DFT results

| compound | symmetry | method | formation energy from the elements [eV/atom] |
|---|---|---|---|
| Hg5Se2Te3 | Cm | PET-OMAD-S (machine-learned potential) | -0.16 |
| ordered Ta0.5Nb0.5W | F-43m, no. 216 | SevenNet-0 (machine-learned potential) | -0.21 |
| Co3Cu3Sn2 intermetallic | R-3m, no. 166 | PBE | 0.12 |
| ZnGeCl6 | R-3 | PBE | -0.77 |